DFT results

[r²SCAN] GaP: density = 4.129 g/cm³, mean distance to the nearest neighbour = 2.361 Å, lattice constant a = 5.451 Å, mean distance from Ga to its 4 nearest neighbours = 2.361 Å; vs experiment: density 4130 kg/m³ (cubic -43m), a = 5.449 Å (zincblende)
[r²SCAN] rhombohedral Au3Mo (space group R-3m, rhombohedral): density = 16.84 g/cm³, mean distance to the nearest neighbour = 2.842 Å, lattice constant a = 2.866 Å, lattice constant c = 28.56 Å, mean distance from the Au site to its 12 nearest neighbours = 2.894 Å
[r²SCAN] triclinic GaAlIn4P4Sb2 (space group P1, triclinic): density = 4.815 g/cm³, mean distance to the nearest neighbour = 2.493 Å, lattice constant a = 7.301 Å, lattice constant b = 7.301 Å, lattice constant c = 7.303 Å, mean distance from the P site to its 4 nearest neighbours = 2.513 Å
[r²SCAN] Ga4AlSb5 (space group I-4): density = 5.244 g/cm³, mean distance to the nearest neighbour = 2.658 Å, lattice constant a = 9.712 Å, lattice constant c = 6.142 Å, mean distance from the Sb site to its 4 nearest neighbours = 2.660 Å
[r²SCAN] monoclinic InNaAs2O7 (space group C2, monoclinic): density = 4.543 g/cm³, mean distance to the nearest neighbour = 1.773 Å, lattice constant a = 6.986 Å, lattice constant b = 8.843 Å, lattice constant c = 4.829 Å, β of the conventional cell = 101.6 °
[r²SCAN] tetragonal Mg3BN3 (space group P4/mmm, tetragonal): density = 2.798 g/cm³, mean distance to the nearest neighbour = 1.751 Å, lattice constant a = 3.085 Å, lattice constant c = 7.842 Å, shortest distance from Mg to another atom = 2.017 Å; vs experiment: Mg3BN3 (tetragonal, high-pressure phase): density 2.8 g/cm³ (calculated from lattice parameters)
[r²SCAN] trigonal Sr3SeTe2 (space group P-3m1, trigonal): density = 4.667 g/cm³, mean distance to the nearest neighbour = 3.263 Å, lattice constant a = 4.639 Å, lattice constant c = 11.40 Å, mean distance from the Sr site to its 6 nearest neighbours = 3.285 Å
[r²SCAN] trigonal Ti3Sc2N4 (space group P-3m1, trigonal): density = 4.764 g/cm³, mean distance to the nearest neighbour = 2.135 Å, lattice constant a = 3.064 Å, lattice constant c = 12.41 Å, mean distance from the Ti site to its first shell of neighbours = 2.112 Å